{"formula": "cubic La2O3", "sg": "Ia-3", "case": "oxygen-site fluorine (FO)", "xc": "r2SCAN", "Bader charge on F for defect charge state q = +1 [e]": -0.84}